DFT results

formula & space group & case & functional & remark & result \\
\hline
2H-MoS$_2$ & P6$_3$/mmc & interstitial Cr ($\mathrm{Cr_{i}}$) & r²SCAN+rVV10 with HSE06 band edges & a lower state may be missing; a further charge may be stable & lowest stable charge 0.00 e \\
the CsCl-type IrAl(110) / 7.9 N atoms per nm² / CsCl-type IrAl(110) junction & - & listed from the bottom up, close-packed rows parallel & r²SCAN & an idealized interface; a lower structure may exist & net Bader charge per area of the N -16.4 e/nm² \\